| Formula | Space group | Case | Functional | Remark | Result |
|---|---|---|---|---|---|
| Pd8GaTe2 | P-1 | (100) surface plane, 8.1 Å thick | r2SCAN+SOC | - | density of states within about 0.2 eV of the Fermi level 0.523 states/eV per atom |
| Y3Ni2Si2 | Immm | (010) surface, 8.1 Å film | r²SCAN | - | density of states within about 0.2 eV of the Fermi level 0.872 states/eV per atom |
| MoOBr4 | I4 | F substitutional on O, 1 out of 5 | LDA | doubtful | net spin moment of the cell 0.000 μB; largest spin moment on one atom 0.000 μB |
| Cd4Zn3S5Te2 | R3m | neutral S vacancy (site 1 of 5), vs. pure elements, 42 atoms/cell | GGA-PBEsol | - | defect formation energy 2.47 eV |